First-principles data

Q: What does DFT (r2SCAN) give for the (001) surface plane of Zr4WN4 [I4/m]?
A: The surface energy per unit area is 1.79 J/m².